First-principles data

Si(111) with one H on each top Si atom, etch step (*Si)SiI3 + I(g) → *Si• + SiI4(g) (I• breaking the last Si-Si back bond; once the site has reacted with 2 HI), 1.15 nm² slab cell by RPBE//r²SCAN+rVV10 (remark: not checked against measurements; without the halogen atom's spin-orbit coupling) → adsorption energy of the reactant in the initial state, negative when bound -0.18 eV
hydroxylated α-cristobalite SiO2(101) (single silanols, 4.9 OH/nm²), reaction O-SiH2(NHtBu)* + NH3 → O-SiH(NH2)(NHtBu)* + H2 (co-reactant's ligand exchange; following O-H* + SiH2(NHtBu)2 → O-SiH2(NHtBu)* + tBuNH2; the grafted Si is bonded to one O of the surface), A_cell = 1.63 nm² by HSE06-D3(BJ)//r²SCAN+rVV10 with a ωB97M-V cluster correction (remark: not checked against measurements) → pre-reaction adsorption energy (negative = energetically favorable) -0.69 eV, net energy change from isolated reactants to isolated products -0.71 eV
hydroxylated α-Al2O3(0001), with 15.3 bridging OH per nm², reaction O-H* + AlMe2Cl → O-AlMe2* + HCl (first ligand exchange), 1.37 nm² cell by rev-vdW-DF2//r²SCAN+rVV10 (remark: not checked against measurements) → pre-reaction adsorption energy (negative = energetically favorable) -1.84 eV, net energy change from isolated reactants to isolated products -0.29 eV, reaction energy at the best site found, after byproduct desorption and relative to the separated reactants -0.59 eV, energy of the adsorbed products relative to the separated reactants, prior to desorption -0.86 eV, desorption energy E_des of the gaseous product 0.57 eV
hydroxylated anatase TiO2(001), with 4.7 terminal OH per nm², reaction (O)2Ti(OiPr)2* + H2O → (O)2Ti(OH)(OiPr)* + iPrOH (co-reactant's ligand exchange; following O-H* + Ti(OiPr)4 → O-Ti(OiPr)3* + iPrOH and then O-H* + O-Ti(OiPr)3* → (O)2Ti(OiPr)2* + iPrOH; the grafted Ti is bonded to two O of the surface), 1.28 nm² cell by ωB97M-V//r²SCAN+rVV10 (remark: not checked against measurements) → ΔE_ads before reaction (negative if bound) -0.59 eV, E(separated products) − E(separated reactants) 0.28 eV, ΔE_rxn from the separated reactants to the adsorbed products, prior to desorption -0.48 eV, E_des of the gaseous product 0.76 eV
diamond(100)-(2×1) with each dimer atom capped by one H, etch step (*C)2(*CH)CH + HCl(g) → (*C)(*CH)CHCl + *CH (HCl breaking the C-C back bond), A_cell = 1.01 nm² by HSE06-D3(BJ)//r²SCAN+rVV10 (remark: not checked against measurements) → energy of adsorption before reaction (negative = favourable) -0.15 eV, E(product) − E(separated reactants) 3.39 eV, E(product) − E(separated reactants) at the best site found 3.36 eV
bare wurtzite ZnO(10-10), reaction AlMe2(OiPr) → AlMe(OiPr)* + Me* (dissociative adsorption), 1.34 nm² cell by r²SCAN+rVV10 (remark: not checked against measurements) → ΔE_ads before reaction (negative if bound) -3.25 eV, energy of the product relative to the separated reactants -3.65 eV
Si0.5Ge0.5(100)-(2×1), with one H on each dimer atom, etch step (*Ge)2(*SiH)Ge• + CF4(g) → (*Ge)2(*SiH)GeF + CF3(g) (the dangling bond taking F from CF4), 1.22 nm² cell by HSE06-D3(BJ)//r²SCAN+rVV10 with a ωB97M-V cluster correction (remark: not checked against measurements; one random arrangement of the alloy) → energy of adsorption before reaction (negative = favourable) -0.15 eV, net energy change from isolated reactants to isolated products 0.82 eV, ΔE (separated reactants → adsorbed products) 0.64 eV, desorption energy of the gas-phase product 0.18 eV
Ge(100)-(2×1):H, one H per surface dimer atom, reaction Ge-H* + SiH2Cl2 → Ge-SiH2Cl* + HCl (ligand exchange on a hydrogen-ended surface), in-plane supercell area 1.28 nm² by RPBE//r²SCAN+rVV10 (remark: not checked against measurements) → ΔE_ads before reaction (negative if bound) 0.26 eV, E(separated products) − E(separated reactants) 0.67 eV, ΔE_rxn from the separated reactants to the adsorbed products, prior to desorption 0.95 eV, E_des of the gaseous product -0.28 eV
uncovered GaAs (110) crystal face, etch step COF2(g) → COF (on 1 As) + F (on 1 Ga) (COF2 breaking its C-F bond), A_cell = 1.35 nm² by rev-vdW-DF2//r²SCAN+rVV10 (remark: not checked against measurements) → energy of adsorption before reaction (negative = favourable) -0.34 eV, E(product) − E(separated reactants) -0.91 eV
bare Ni(100), etch step SF6(g) → 2 F (each on 2 Ni) + SF4 (on 2 Ni), where the SF4 is held only through its F, with no bond from its S to the surface (SF6 breaking its S-F bond), 0.96 nm² cell by r²SCAN+rVV10 (remark: not checked against measurements) → adsorption energy of the reactant in the initial state, negative when bound -0.27 eV, E(product) − E(separated reactants) -3.36 eV
H-terminated GaN(000-1), reaction Zn(C2H5)2(g) + H* → ZnC2H5* + C2H6(g) (exchange with a surface group; the molecule's C atom bonds to the surface group's H atom, and the rest of the molecule stays on the surface) at a surface N atom, θ_H = 0.75 ML, cell area 1.05 nm² by RPBE//r²SCAN+rVV10 (remark: not checked against measurements) → ΔE_ads before reaction (negative if bound) 0.06 eV, E(separated products) − E(separated reactants) -0.26 eV, ΔE_rxn from the separated reactants to the adsorbed products, prior to desorption -0.06 eV, E_des of the gaseous product -0.20 eV
β-Si3N4 (0001) slab with 6.0 surface NH2 and 6.0 surface NH per square nanometer, etch step (*N)2(*NH)SiF + HF(g) → (*N)2SiF2···*NH2 (HF adding across the Si-N back bond (to *NH), with a neighbouring group of the surface as the proton's relay), 1.50 nm² slab cell by rev-vdW-DF2//r²SCAN+rVV10 (remark: not checked against measurements) → adsorption energy of the reactant in the initial state, negative when bound -0.74 eV
bixbyite In2O3(111) ALD starting surface with 3.4 bridging hydroxyls (OH) per nm², reaction O-H* + SnCl4 → O-SnCl3* + HCl (first ligand exchange), in-plane supercell area 1.78 nm² by HSE06-D3(BJ)//r²SCAN+rVV10 (remark: not checked against measurements) → ΔE_ads before reaction (negative if bound) -2.06 eV, E(separated products) − E(separated reactants) -0.60 eV, E(separated products, best site found) − E(separated reactants) -0.83 eV, ΔE_rxn from the separated reactants to the adsorbed products, prior to desorption -1.06 eV, E_des of the gaseous product 0.46 eV
otherwise uncovered (10-10) surface of AlN, reaction GeH4(g) + NH2* → NH(GeH3)* + H2(g) (exchange with a surface group; the molecule's Ge atom gives one of its own H atoms to the leaving group, and takes the surface's) at a surface Al atom, H on an adjacent N, 1.23 nm² surface cell by HSE06-D3(BJ)//r²SCAN+rVV10 (remark: not checked against measurements; the reference surface relaxed to a lower form; the surface rearranged as it relaxed) → ΔE_ads before reaction (negative if bound) -0.68 eV, E(separated products) − E(separated reactants) 0.20 eV, ΔE_rxn from the separated reactants to the adsorbed products, prior to desorption -0.14 eV, E_des of the gaseous product 0.34 eV
uncovered In0.5Ga0.5As (110) crystal face, etch step CH3Cl(g) → CH3 (on 1 As) + Cl (on 1 In) (CH3Cl breaking its C-Cl bond), A_cell = 1.46 nm² by RPBE//r²SCAN+rVV10 (remark: not checked against measurements; the alloy is an ordered stand-in) → energy of adsorption before reaction (negative = favourable) 0.04 eV, E(product) − E(separated reactants) -0.72 eV
β-ZrF4(-111), ligand transfer F* + Al(C2H5)3 → C2H5* + AlF(C2H5)2, which hands C2H5 to a top Zr atom (originally bonded to 6 F), 1.80 nm² cell by HSE06-D3(BJ)//r²SCAN+rVV10 (remark: not checked against measurements) → adsorption energy of the reactant in the initial state, negative when bound -1.00 eV, energy of reaction between the separated reactants and the separated products 0.14 eV, ΔE_rxn (separated reactants → adsorbed products, before desorption) -0.82 eV, desorption energy (E_des) of the gas-phase product 0.96 eV
chlorinated monoclinic HfO2(-111), with 9.2 Cl per nm², ligand transfer Cl* + Ga(CH3)3 → CH3* + GaCl(CH3)2, which hands CH3 to a top Hf atom (originally bonded to 4 O and 3 Cl), 1.31 nm² cell by ωB97M-V//r²SCAN+rVV10 (remark: not checked against measurements; includes the strain of a crowded layer) → adsorption energy of the reactant in the initial state, negative when bound -0.54 eV
zinc-blende ZnS(110) covered with one H2S per outermost Zn, of which one third are split into SH and H, reaction S-H* + AlMe3 → S-AlMe2* + CH4 (first ligand exchange), in-plane supercell area 1.22 nm² by RPBE//r²SCAN+rVV10 (remark: not checked against measurements; the reference surface relaxed to a lower form) → ΔE_ads before reaction (negative if bound) -0.10 eV, E(separated products) − E(separated reactants) -1.91 eV, ΔE_rxn from the separated reactants to the adsorbed products, prior to desorption -1.80 eV, E_des of the gaseous product -0.12 eV
amorphous Si2N2O with NH2, OH and NH surface densities of 1.7, 3.4 and 3.4 nm⁻², respectively, etch step (*NH)2(*O)SiF + HCl(g) → (*NH)2SiClF + *OH (HCl breaking the Si-O back bond), Si site with initial bond lengths Si–F 1.59 Å, Si–O 1.64 Å, Si–N 1.69 and 1.71 Å, 1.64 Å bond cleaved, 1.18 nm² cell by HSE06-D3(BJ)//r²SCAN+rVV10 (remark: not checked against measurements; a proton is already shared or passed in the adsorbed state; one patch of a glass that a learned potential made; one site of one small amorphous model; the surface is metastable, as it has a lower form) → energy of adsorption before reaction (negative = favourable) -0.91 eV
non-crystalline HfOF2, ligand transfer F* + Sn(acac)2 → acac* + SnF(acac), which hands acac to a top Hf atom (originally bonded to 6 F), 1.39 nm² slab cell by rev-vdW-DF2//r²SCAN+rVV10 (remark: not checked against measurements; one site of one small amorphous model) → adsorption energy of the reactant in the initial state, negative when bound -1.10 eV, energy of reaction between the separated reactants and the separated products -0.74 eV, ΔE_rxn (separated reactants → adsorbed products, before desorption) -1.48 eV, desorption energy (E_des) of the gas-phase product 0.74 eV
clean AlAs(001) with the c(4×4)β reconstruction, reaction AsH2C(CH3)3(g) → AsHC(CH3)3* + H* (dissociative adsorption) at the two atoms of one dimer (bare As and bare As), central member of a block of dimers, supercell area 1.28 nm² by HSE06-D3(BJ)//r²SCAN+rVV10 (remark: not checked against measurements) → ΔE_ads before reaction (negative if bound) -0.71 eV, E(product, best site found) − E(separated reactants) -0.99 eV